Simulation summary

| crystal | symmetry | case | theory | remark | result |
|---|---|---|---|---|---|
| alpha-TiAu | - | Ag replacing Au, 12.5% Ag | DFT-r2SCAN | - | electronic DOS in a window of about ±0.4 eV centered on the Fermi energy 0.536 states/eV per atom |
| (110) MgTaRu2 surface | No. 225 | 8.8 Å film | DFT-r2SCAN | - | electronic DOS in a window of about ±0.2 eV centered on the Fermi energy 0.718 states/eV per atom |
| (010) GaAlPSb surface | No. 8 | 4.1 Å film | DFT-HSE06 | - | calculated minimum direct band gap 2.290 eV |
| Ba2IrCuS4O2 | No. 12 | - | DFT-r2SCAN | doubtful | electronic DOS in a window of about ±0.4 eV centered on the Fermi energy 0.637 states/eV per atom |